We ran DFT-r2SCAN on Zn3S2Se(110) in Cmc21 (film thickness 7.6 Å) and found that its surface energy is 0.45 J/m².

We ran PET-OMat-S (machine-learned potential) on La2Ni2Ga(100) in P4/mbm (film thickness 3.6 Å) and found that its surface energy is 0.90 J/m².

We ran DFT-HSE06 on the (11-20) surface of Ba2YS3 in P-3m1 (12.5 Å film) (remark: doubtful: it includes the strain energy of another functional's geometry) and found that its surface energy is 0.73 J/m².

When BaIrGaO6(11-20) in P312 (film thickness 7.8 Å) is calculated with DFT (LDA) (remark: doubtful: it includes the strain energy of another functional's geometry), the surface energy is 0.86 J/m².

When Pt2Sn3(11-20) in R-3c (film thickness 10.2 Å) is calculated with HISS (remark: doubtful: it includes the strain energy of another functional's geometry), the surface energy is 1.06 J/m².

We ran DFT-r2SCAN on WVO4(010) in Pbcn (film thickness 5.5 Å) (remark: not the ground state) and found that its surface energy is 1.16 J/m².

We ran DFT-HSE06 on Na2TiTeO6(11-20) in R-3 (film thickness 8.1 Å) and found that its surface energy is 1.07 J/m².

When TiAuZn2(110) in F-43m (film thickness 4.4 Å) is calculated with PET-OMat-S (machine-learned potential), the surface energy is 1.05 J/m².

We ran DFT-PBEsol on Ta4Mo(001) in I4/mmm (film thickness 8.2 Å) and found that its surface energy is 3.12 J/m².

We ran DFT-PBEsol on Fe5Ga(100) in C2/m (film thickness 6.9 Å) and found that its surface energy is 2.79 J/m².

When BaAu5(10-10) in P6/mmm (film thickness 12.0 Å) is calculated with HISS (remark: doubtful: it includes the strain energy of another functional's geometry), the surface energy is 0.89 J/m².

We ran MACE-MPA-0 (machine-learned potential) on the (100) surface of ZrCoSi in P4/nmm (13.0 Å film) and found that its surface energy is 2.40 J/m².

When CsLaTe2(11-20) in R3m (film thickness 7.0 Å) is calculated with DFT-r2SCAN, the surface energy is 0.46 J/m².

When the (001) surface of AuCuSeS3 in P21/m (15.3 Å film) is calculated with DFT-PBEsol, the surface energy is 0.31 J/m².

We ran DFT-r2SCAN on Au5Ag4Al(110) in P4/mmm (film thickness 4.2 Å) and found that its surface energy is 1.03 J/m².

When V3Co7(100) in C2/m (film thickness 18.6 Å) is calculated with DFT-HSE06 (remark: doubtful: it includes the strain energy of another functional's geometry), the surface energy is 3.08 J/m².

We ran BEEF-vdW on CaZnPtGe2(100) in I-4m2 (film thickness 4.2 Å) (remark: doubtful: it includes the strain energy of another functional's geometry) and found that its surface energy is 0.75 J/m².

We ran DFT-HSE06 on HfPd4Al3(11-20) in R-3m (film thickness 8.8 Å) (remark: doubtful: it includes the strain energy of another functional's geometry) and found that its surface energy is 1.37 J/m².

When the (11-20) surface of MgPbSSe in P-6m2 (6.0 Å film) is calculated with HISS (remark: doubtful: it includes the strain energy of another functional's geometry), the surface energy is 0.54 J/m².

When Pd7InGe2(100) in I4/mmm (film thickness 8.0 Å) is calculated with DFT-PBEsol, the surface energy is 1.47 J/m².

When CaIr2In7(100) in I4/mmm (film thickness 9.1 Å) is calculated with MS0 (remark: doubtful: it includes the strain energy of another functional's geometry), the surface energy is 0.91 J/m².

We ran BEEF-vdW on Sc6ZnBi2(10-10) in P-62m (film thickness 20.2 Å) (remark: doubtful: it includes the strain energy of another functional's geometry) and found that its surface energy is 1.00 J/m².

When the (010) surface of Pd4Au3 in Immm (9.9 Å film) is calculated with EAM (force field), the surface energy is 1.37 J/m².

We ran r2SCAN+rVV10 on Ca2Cu3Zn(10-10) in P63/mmc (film thickness 13.8 Å) and found that its surface energy is 0.87 J/m².

When WCr8(110) in I4/mmm (film thickness 18.2 Å) is calculated with DFT-r2SCAN, the surface energy is 3.61 J/m².

When the (010) surface of SrLaAuSTe2 in Cmcm (14.4 Å film) is calculated with PBEsol+D3(BJ) (remark: doubtful: it includes the strain energy of another functional's geometry), the surface energy is 0.97 J/m².

We ran MACE-MPA-0 (machine-learned potential) on BaSrMgPd(11-20) in R3m (film thickness 11.4 Å) and found that its surface energy is 0.37 J/m².

We ran MACE-MPA-0 (machine-learned potential) on SrZn2Al5(010) in Immm (film thickness 14.6 Å) and found that its surface energy is 0.85 J/m².

We ran DFT-PBEsol on the (001) surface of Fe5Co6Al in Immm (17.9 Å film) and found that its surface energy is 2.77 J/m².

When Pd13Sn2(010) in P-1 (film thickness 11.9 Å) is calculated with DFT-r2SCAN, the surface energy is 1.58 J/m².

When MgCd4SeTe4(010) in Cm (film thickness 4.5 Å) is calculated with TM (remark: doubtful: it includes the strain energy of another functional's geometry), the surface energy is 0.29 J/m².

We ran DFT-PBEsol on Sr2ZnPAs(100) in Cmc21 (film thickness 6.3 Å) and found that its surface energy is 0.98 J/m².